First-principles data

Crystal, Case, Functional, Remark, Zn 1s XPS binding energy shift (initial-state approximation) referenced to the mean of all Zn sites in the defect-free film [eV], "Zn 1s binding energy shift in the initial-state approximation, relative to the same atom without the defect [eV]"
InGaZnO4 (amorphous), "Zn atom (bonded to 4 O; 3.62 Å from the defect) at interstitial H (charge -1; as H on metal; nearest metals Zn at 1.6 Å, Ga at 1.8 Å, Ga at 2.7 Å, In at 3.1 Å and Ga at 3.3 Å)", DFT (r2SCAN), "not checked against measurements; a learned potential made the glass; usually not the lowest form at this charge; without the cell's charged background, about 0.2 eV higher per unit of positive charge; with the core hole its sign may differ", -0.27, -0.07